Simulation summary

With DFT-r2SCAN, we obtain for an O dopant on a C site in 4H-SiC (4H phase, q = +2, C lattice site with 4 C–Si distances of 1.88–1.90 Å) (remark: such values missed their lab check) an initial-state contribution to the C 1s XPS binding-energy shift from the pristine crystal, averaged over 12 atoms 3.1 Å from the defect centre of 0.97 eV.
With DFT-r2SCAN, we obtain for a pair made of H in an interstitial position and H in an interstitial position in diamond (C) (net charge 0 e) (remark: such values missed their lab check) an initial-state contribution to the C 1s XPS binding-energy shift from the pristine crystal, averaged over 3 atoms 3.7 Å from the defect centre of -0.16 eV.